First-principles data

When the (1 0 0) facet of NdRu2P2 (I4/mmm, No. 139) (4.0-Å-thick slab) is calculated with PBEsol (remark: not the ground state), the work function is 4.2 eV.
When an Ag(Ir) center in L12 TaIr3 (1/24 substitution) is calculated with HSE06 (remark: doubtful: it includes the strain energy of another functional's geometry), the energy of substitution is 2.7 eV.
When the (1 0 1) facet of Ru4CuAl5 (P4/m, No. 83) (11.0-Å-thick slab) is calculated with vdW-DF2 (remark: doubtful: it includes the strain energy of another functional's geometry), the surface formation energy is 2.0 J m⁻².
We ran PET-OMat-S (machine-learned potential) on a Ru(Co) center in FeCoNiAl (F-43m, No. 216) (1/8 substitution) and found that its energy of substitution is 0.0 eV.
We ran DD-r²SCANH on an As(S) center (site 5 of 6) in NaP2SbS6 (P21, No. 4) (1/24 substitution) (remark: doubtful) and found that its theoretical width of the largest electronic gap close to E_F is 2.080 eV.
We ran HISS on the (1 0 0) facet of FePt3Ga (C2/c, No. 15) (8.7-Å-thick slab) and found that its DOS within ~0.2 eV of E_F is 0.347 states/eV per atom, its spin polarisation in the vicinity of the Fermi level is -6.56 % and its highest spin moment of any atom is 3.606 Bohr magnetons.
When Au3GaSn (P21/m) is calculated with r2SCAN, the formation enthalpy is -0.1 eV per atom.
When CsKO8Br2 (R-3m) is calculated with SevenNet-l3i5 (machine-learned potential), the stiffness matrix element C44 is 2.79 GPa, the largest normal-mode wavenumber at the simulation cell's Brillouin-zone center is 850.5 1/cm, the Poisson's ratio (Voigt–Reuss–Hill average) is 0.376, the polycrystalline longitudinal sound velocity is 2.331 km s⁻¹, the polycrystalline shear wave velocity is 1.040 km s⁻¹ and the Debye temperature derived from elastic moduli is 128.1 K.
We ran PBEsol on a (100) slab of Sc2Au2Zn3 (ca. 9 Å thick, in the ordered crystal's own setting, outermost Au sites occupied by Pt) and found that its DOS within ~0.2 eV of E_F is 0.581 states/eV per atom.
We ran r²SCAN+rVV10+SOC on LaGaAl3 (I4mm, No. 107) and found that its DOS within ~0.2 eV of E_F is 0.494 states/eV per atom.
We ran PBEsol on MgHfZn2 (Fm-3m, No. 225) and found that its DOS within ~0.2 eV of E_F is 0.289 states/eV per atom, its mean Fermi velocity ⟨v_F⟩ is 5.909 10⁵ m/s, its shear modulus (VRH average) is 52.64 GPa, its Hill Young's modulus E_H is 132.9 GPa, its stiffness matrix element C11 is 138.3 GPa and its stiffness matrix element C12 is 70.47 GPa.
Experimentally, undoped LaTa3O9 (perovskite) has a band gap of 3.87 eV. We ran r2SCAN on a neutral La(i) center in LaTa3O9 (Pnma, No. 62) (supercell of 52 atoms) and found that its theoretical width of the largest electronic gap close to E_F is 3.055 eV and its theoretical E_gap (HOMO-LUMO) is 0.000 eV.
When the (11-20) facet of V4AuSiC2 (P-6m2, No. 187) (4.4-Å-thick slab) is calculated with PBEsol, the surface formation energy is 2.8 J m⁻².
When RuOsTe4 (P2/m, No. 10) is calculated with r²SCAN+SOC, the electron band mass is 0.72 mₑ.
We ran WC on the (1 0 0) facet of In5PAs4 (Imm2, No. 44) (6.4-Å-thick slab) and found that its theoretical band gap E_g is 0.5 eV.
When a neutral V(Al) center (site 2 of 5) in Al4As3Sb (Amm2, No. 38) (supercell of 48 atoms) is calculated with r2SCAN, the average outward relaxation of the first-neighbor shell around the defect is -0.271 Å and the max. displacement of host atoms is 0.490 Å.
When a (010) film of Sr2ScSbO6 (about 11 Å thick, with Se for the outermost O) is calculated with HISS+SOC, the electron affinity is 5.0 eV.
We ran HSE06 on antiperovskite Sc3InN and found that its DOS within ~0.4 eV of E_F is 0.391 states/eV per atom.
We ran PBEsol on a Ti(Ta) center in Ta2Nb2Mn (I4/mmm, No. 139) (1/10 substitution) and found that its DOS within ~0.4 eV of E_F is 0.916 states/eV per atom.
We ran optPBE-vdW on a (001) slab of Ir2In5 (around 11 angstroms thick, outermost indium swapped out for lanthanum) and found that its work function is 4.2 eV.
We ran HSE06 on Sr substituting for La in LaPt2Ag3 (P6/mmm) (1 in 6) and found that its DOS within ~0.4 eV of E_F is 0.269 states/eV per atom.
When the (0 0 1) facet of Rh2MoO6 (P42/mnm, No. 136) (4.5-Å-thick slab) is calculated with HISS (remark: doubtful), the theoretical direct gap E_g,dir is 2.313 eV.
When PuSi2 (P6/mmm, No. 191) is calculated with v2-sregTM (remark: not the ground state), the DOS within ~0.4 eV of E_F is 1.527 states/eV per atom, the spin polarisation in the vicinity of the Fermi level is 60.03 % and the highest spin moment of any atom is 5.006 Bohr magnetons.
We ran r²SCAN+rVV10 on MnRh2Al (Fm-3m, No. 225) and found that its DOS within ~0.2 eV of E_F is 0.586 states/eV per atom, its mean Fermi velocity ⟨v_F⟩ is 3.037 10⁵ m/s, its spin polarisation in the vicinity of the Fermi level is 63.53 % and its highest spin moment of any atom is 3.806 Bohr magnetons.